Computed values

1. Al3InO6 in Cm: GGA-PBE mean interatomic distance between indium and its 4 nearest neighbouring atoms 2.141 Å, mean interatomic distance between aluminum and its 4 nearest neighbouring atoms 1.846 Å
2. In5As3Sb2 in Cm: GGA-PBE mean interatomic distance between indium and its 4 nearest neighbouring atoms 2.759 Å
3. Al3InP2As2 in Pm: GGA-PBE mean interatomic distance between indium and its 4 nearest neighbouring atoms 2.579 Å, mean interatomic distance between aluminum and its 4 nearest neighbouring atoms 2.450 Å
4. InGa4AlSb6 in Pm: LDA mean interatomic distance between indium and its 4 nearest neighbouring atoms 2.753 Å, mean interatomic distance between gallium and its 4 nearest neighbouring atoms 2.636 Å
5. AlInGa2P3As in Pm: GGA-PBEsol mean interatomic distance between indium and its 4 nearest neighbouring atoms 2.515 Å, mean interatomic distance between aluminum and its 4 nearest neighbouring atoms 2.415 Å
6. In2AlAs3 in Pm: r²SCAN mean interatomic distance between indium and its 4 nearest neighbouring atoms 2.629 Å
7. BAl2InSb2As2 in Amm2: r²SCAN mean interatomic distance between indium and its 4 nearest neighbouring atoms 2.666 Å
8. In3GaS4 in Pm: GGA-PBEsol mean interatomic distance between indium and its 4 nearest neighbouring atoms 2.591 Å, mean interatomic distance between gallium and its 4 nearest neighbouring atoms 2.438 Å
9. In3Ga5P6AsSb in Cm: GGA-PBE mean interatomic distance between indium and its 4 nearest neighbouring atoms 2.580 Å, mean interatomic distance between gallium and its 4 nearest neighbouring atoms 2.472 Å
10. InGa2P3 in Cmc21: GGA-PBE mean interatomic distance between indium and its 4 nearest neighbouring atoms 2.570 Å
11. Mg4Al3InP4O20 in P1: GGA-PBEsol mean interatomic distance between indium and its 4 nearest neighbouring atoms 2.014 Å
12. AlInGa4Se3S3 in Cm: r2SCAN+D3(BJ) mean interatomic distance between indium and its 4 nearest neighbouring atoms 2.569 Å, mean interatomic distance between aluminum and its 4 nearest neighbouring atoms 2.360 Å
13. In5GaAl2P6Sb2 in Fmm2: r²SCAN mean interatomic distance between indium and its 4 nearest neighbouring atoms 2.624 Å
14. Zn2In3GaTe8 in C2: GGA-PBEsol mean interatomic distance between indium and its 4 nearest neighbouring atoms 2.805 Å, mean interatomic distance between gallium and its 4 nearest neighbouring atoms 2.652 Å
15. In2Al2AsSb3 in Pm: GGA-PBEsol mean interatomic distance between indium and its 4 nearest neighbouring atoms 2.752 Å
16. ScInAl2N4 in Pm: GGA-PBE mean interatomic distance between indium and its 4 nearest neighbouring atoms 2.165 Å, mean interatomic distance between scandium and its 4 nearest neighbouring atoms 2.103 Å